HSE gives Cs3RbPt2Cl12 in P-4m2 (+6.75% [001]/[100] shear strain) a calculated min. direct gap of 3.412 eV.

GW (G₀W₀@PBE) predicts that ordered Ba<sub>0.5</sub>Sr<sub>0.5</sub>ZrO<sub>3</sub> in P4/mmm has a calculated min. direct gap of 5.022 eV.